DFT results

SrNiCl6 [R-3m] by DFT-r2SCAN -> calculated minimum direct energy gap 0.329 eV
GeZr2TiO8 [Cmm2], constrained to the HfZr2TiO8 lattice by vdW-DF-cx -> calculated minimum direct energy gap 1.959 eV
LaPbSbO6 [P312], at a pressure of 10 GPa by DFT-r2SCAN -> calculated minimum direct energy gap 3.118 eV
Ca8N2Bi2TeSe [Amm2] by BEEF-vdW -> calculated minimum direct energy gap 1.157 eV
CsKH2I4 [I422] by vdW-DF-cx -> calculated minimum direct energy gap 4.107 eV
Hg3NI3 [Pm] by DFT-HSE06 -> calculated minimum direct energy gap 0.726 eV
KLi2F3 [Immm] by DFT-HSE06 -> calculated minimum direct energy gap 9.369 eV, Voigt–Reuss–Hill shear modulus 26.69 GPa, E_VRH 68.15 GPa, VRH Poisson's ratio 0.277, isotropic aggregate VP 5.751 km s⁻¹, S-wave velocity of the polycrystalline material 3.194 km s⁻¹
HgAl4Sb4S [R3m] by DFT-r2SCAN -> calculated minimum direct energy gap 0.664 eV